Simulation summary

## Y2Sc5GaN8 (space group P4/mmm), +1% biaxial strain in the (001) plane
SevenNet-l3i5 (machine-learned potential) results
lowest zone-centre optic mode frequency (negative when imaginary): -117.3 cm^-1

## GeSi3 (space group R3m, #160)
GFN1-xTB (tight binding) results
lowest zone-centre optic mode frequency (negative when imaginary): 79.13 cm^-1

## W3TeO12 (space group Pmm2, #25)
SevenNet-l3i5 (machine-learned potential) results
lowest zone-centre optic mode frequency (negative when imaginary): -82.09 cm^-1

## SnSiC2 (space group P-4m2, #115), +2.4% biaxial strain in (001), no Poisson relaxation
DFT (PBE) results
lowest zone-centre optic mode frequency (negative when imaginary): 228.8 cm^-1
relative permittivity εr (electronic contribution, averaged over directions): 8.939
orientationally averaged refractive index in the long-wavelength limit: 2.990

## In2GaAlO6 (space group Cm)
DFT (PBE) results
lowest zone-centre optic mode frequency (negative when imaginary): 59.06 cm^-1

## YNbO4 (space group Pmc21, #26)
MACE-MPA-0 (machine-learned potential) results
lowest zone-centre optic mode frequency (negative when imaginary): 84.01 cm^-1

## CrCl3, 2D sheet, biaxial strain ε∥ = +1.5%
DFT (PBEsol) results
lowest zone-centre optic mode frequency (negative when imaginary): 105.2 cm^-1

## Ni5B (space group I4/mmm, #139)
PET-OMat-S (machine-learned potential) results
lowest zone-centre optic mode frequency (negative when imaginary): 24.91 cm^-1

## rock-salt ZnO, biaxial ε∥ = -2%, (111) plane
DFT (PBE) results
lowest zone-centre optic mode frequency (negative when imaginary): 229.6 cm^-1
relative permittivity εr (electronic contribution, averaged over directions): 5.433
measured: unstrained ZnO (wurtzite, P63mc): electronic permittivity 3.7 (298 K)

## WO3 (space group P4/nmm, #129), biaxial ε∥ = +0.8%, (001) plane
WC results
lowest zone-centre optic mode frequency (negative when imaginary): -194.9 cm^-1

## ZrSSe, sheet, on the lattice of SnSSe
DFT (PBE) results
lowest zone-centre optic mode frequency (negative when imaginary): 104.2 cm^-1

## Hf2Zr3Pb (space group P-6m2)
PET-OMat-S (machine-learned potential) results
lowest zone-centre optic mode frequency (negative when imaginary): 34.62 cm^-1

## tungstenite (WS2) (space group P63/mmc, #194), biaxial ε∥ = +3%, (0001) plane
rVV10 results
lowest zone-centre optic mode frequency (negative when imaginary): 22.99 cm^-1

## TiW (space group Cmmm, #65), -3% biaxial strain in (001), no Poisson relaxation
MACE-MPA-0 (machine-learned potential) results
lowest zone-centre optic mode frequency (negative when imaginary): 146.7 cm^-1

## Li6Hf2Se7 (space group C2/c, #15)
SevenNet-0 (machine-learned potential) results
lowest zone-centre optic mode frequency (negative when imaginary): 38.66 cm^-1

## K2MoCl3Br3 (space group R3m)
MACE-MPA-0 (machine-learned potential) results
lowest zone-centre optic mode frequency (negative when imaginary): -33.82 cm^-1

## MgLu2O4 (space group I4/mmm), at 6 GPa
DFT (PBE) results
remark: doubtful
lowest zone-centre optic mode frequency (negative when imaginary): -166.3 cm^-1

## WC-type MoN, biaxial ε∥ = +1.5%, (0001) plane
PET-OMat-S (machine-learned potential) results
lowest zone-centre optic mode frequency (negative when imaginary): 373.6 cm^-1

## omega-Zr (space group P6/mmm, #191)
PET-OMat-S (machine-learned potential) results
lowest zone-centre optic mode frequency (negative when imaginary): 82.59 cm^-1

## K2CuBiCl6 (space group Fm-3m, #225)
DFT (PBEsol) results
lowest zone-centre optic mode frequency (negative when imaginary): -58.98 cm^-1

## ScTi6Nb (space group P-6m2, #187)
MACE-MPA-0 (machine-learned potential) results
lowest zone-centre optic mode frequency (negative when imaginary): 81.29 cm^-1

## Pb2SeTe (space group P4/mmm, #123), uniaxially strained by +1.5% along [110]
GFN1-xTB (tight binding) results
lowest zone-centre optic mode frequency (negative when imaginary): -100.3 cm^-1

## BaSrZr2O6 (space group I-42m, #121)
MACE-MPA-0 (machine-learned potential) results
lowest zone-centre optic mode frequency (negative when imaginary): -61.30 cm^-1

## Ge3Si (space group P-6m2, #187), uniaxially strained by -2% along [0001]
DFT-LDA results
lowest zone-centre optic mode frequency (negative when imaginary): 50.65 cm^-1

## CdPbO3 (space group R32)
SevenNet-l3i5 (machine-learned potential) results
lowest zone-centre optic mode frequency (negative when imaginary): 77.29 cm^-1

## chalcopyrite AgGaSe2
r2SCAN meta-GGA results
lowest zone-centre optic mode frequency (negative when imaginary): 24.86 cm^-1

## HPTe3 (space group R-3, #148)
PET-OMat-S (machine-learned potential) results
lowest zone-centre optic mode frequency (negative when imaginary): -688.9 cm^-1

## cubic CsO4Cl (space group F-43m), +2.4% biaxial strain in the (001) plane, other dimensions held
PW91 results
lowest zone-centre optic mode frequency (negative when imaginary): -37.83 cm^-1

## NiCuZn2 (space group Pmmm, #47), +2.4% biaxial strain in (010), no Poisson relaxation
vdW-DF-cx results
lowest zone-centre optic mode frequency (negative when imaginary): 145.3 cm^-1

## Pt7Ag (space group Fm-3m, #225)
DFT (PBEsol) results
lowest zone-centre optic mode frequency (negative when imaginary): 90.36 cm^-1

## GeSi5 (space group P3m1, #156), under 3 GPa
Tersoff (force field) results
lowest zone-centre optic mode frequency (negative when imaginary): 116.0 cm^-1

## SnGe (space group R-3m, #166)
GFN1-xTB (tight binding) results
lowest zone-centre optic mode frequency (negative when imaginary): 40.18 cm^-1